DFT results

| Crystal | Symmetry | System | Functional | Remark | Result |
|---|---|---|---|---|---|
| Sn3SiGe4 | #38 | -0.8% axial strain in the [001] direction | PBE+SOC | - | electronic DOS in a window of about ±0.2 eV centered on the Fermi energy 0.088 states/eV per atom |
| delta-WN | P-6m2 | +3% biaxial strain in the (0001) plane | GGA-PBEsol | doubtful: the k-mesh, or the interpolation on it, may be too coarse | electronic DOS in a window of about ±0.2 eV centered on the Fermi energy 0.502 states/eV per atom |
| AlBP2 | #12 | - | rVV10 | doubtful | electronic DOS in a window of about ±0.2 eV centered on the Fermi energy 0.029 states/eV per atom |
| A7 elemental antimony | - | P = 6 GPa | GGA-PBEsol | doubtful | electronic DOS in a window of about ±0.2 eV centered on the Fermi energy 0.220 states/eV per atom |
| NiCu3 | #12 | biaxial ε∥ = +1.5%, (001) plane | GGA-PBE | - | electronic DOS in a window of about ±0.2 eV centered on the Fermi energy 0.522 states/eV per atom |
| TiCoCuAl | P4mm | -0.5% uniaxial strain along [100] | GGA-PBEsol | - | electronic DOS in a window of about ±0.2 eV centered on the Fermi energy 0.699 states/eV per atom; mean Fermi velocity ⟨vF⟩ 3.027 10⁵ m/s; E(ε) − E(0) 0.170 meV/atom; uniaxial tensile stress (negative in compression) -0.810 GPa |
| SrSc2PbO6 | #123 | P = 9 GPa | r²SCAN | - | electronic DOS in a window of about ±0.2 eV centered on the Fermi energy 0.962 states/eV per atom |
| Fe4Co3Ni | #123 | - | GGA-PBE | - | electronic DOS in a window of about ±0.2 eV centered on the Fermi energy 0.968 states/eV per atom; spin polarization near EF -70.12 %; maximum spin magnetic moment on a single atom 2.755 μB |
| B2 RuTi | Pm-3m | - | PBEsol+SOC | - | electronic DOS in a window of about ±0.2 eV centered on the Fermi energy 0.250 states/eV per atom; mean Fermi velocity ⟨vF⟩ 7.341 10⁵ m/s |
| NiFePBr | - | sheet, +1.6% uniaxial strain in its plane, at right angles to a shortest lattice vector, other dimensions held | GGA-PBEsol | - | electronic DOS in a window of about ±0.2 eV centered on the Fermi energy 0.633 states/eV per atom; E(ε) − E(0) 1.770 meV/atom; uniaxial stress (tension positive) 1.052 N/m |
| CrAl3 | Pm-3m | on the lattice of CrIr3 | GGA-PBE | - | electronic DOS in a window of about ±0.2 eV centered on the Fermi energy 0.391 states/eV per atom; mean Fermi velocity ⟨vF⟩ 5.448 10⁵ m/s; spin polarization near EF -3.66 %; maximum spin magnetic moment on a single atom 2.195 μB |
| RuNiAl2 | #123 | +1.6% strain along the [001] axis, no transverse cell relaxation | r²SCAN | - | electronic DOS in a window of about ±0.2 eV centered on the Fermi energy 0.338 states/eV per atom; mean Fermi velocity ⟨vF⟩ 5.394 10⁵ m/s; E(ε) − E(0) 3.486 meV/atom; uniaxial tensile stress (negative in compression) 5.277 GPa |